Calculated properties

Within HSE06, NaCaCdP in F-43m is found to have a volume per atom of 23.4 Å³/atom.
Within MACE-MPA-0 (machine-learned potential), Sc3CoAl3Ge2 (scandium cobalt aluminum germanide) in P-62m is found to have a volume per atom of 16.8 Å³/atom.